First-principles data

compound  space group  functional  reflectance at 450 nm [%]  reflectance at 550 nm [%]  reflectance at 633 nm [%]  reflectance at 650 nm [%]
Ag2Au4Al  Cmmm, no. 65  r²SCAN  73  83  82  82
MgPd3Au2  Cmmm  r²SCAN  53  58  61  61